Calculated properties

Cs2P2S6 (Immm)
functional: r2SCAN
formation energy from the elements: -0.84 eV atom⁻¹